Compound	Symmetry	Case	Method	Remark	Average electron effective mass [m_0]	observed
Mg2CrSO8	Amm2	-	GGA-PBEsol	doubtful	2.64	-
TaSbO5	I4mm	-	WC	-	0.85	-
Ga3AlPAs3	Amm2	-	LDA	-	0.07	-
MgCd3Zn3Se7	R3m	+3% biaxial strain in the (0001) plane	LDA	-	0.08	-
B4N3As	P-6m2	-	rev-vdW-DF2	-	0.07	-
ordered Cd0.5Mg0.5Te	P3m1	-	optB88-vdW	-	0.09	-
wurtzite SiC	-	uniaxially strained by -2.25% along [11-20]	GGA-PBEsol	-	0.35	unstrained SiC (6H, P63mc): electron mass 0.61 m_e
SnSi5Ge6	C2	uniaxially strained by +1% along [010]	GGA-PBE	-	0.14	-
TiC3O8	C2	-	r²SCAN	doubtful	2.73	-
Ga2AlN3	P3m1	uniaxially strained by -2.4% along [11-20]	LDA	-	0.24	-
ordered Sc0.5In0.5N	Pmn21	-	r2SCAN+D3(BJ)	-	0.35	-
Cs2YAgF6	Fm-3m	biaxially strained by +4.5% in the (110) plane, cell otherwise fixed	GGA-PBE	-	0.63	-
Na2GeO3	Cmc21	-3% (001) biaxial strain	GGA-PBEsol	-	0.42	-
BaCaOSe	P4/mmm	pressurized to 4.5 GPa	LDA	-	0.36	-
ordered Sn0.125Si0.875C	P3m1	-	GGA-PBE	-	0.38	-
GeSi2	Imma	-	GFN1-xTB (tight binding)	-	0.38	-